Simulation summary

According to rev-vdW-DF2, ordered TlTa<sub>0.5</sub>Nb<sub>0.5</sub>OBr<sub>4</sub> (P1) has a mean shortest distance from Ta to any other atom of 1.840 angstrom.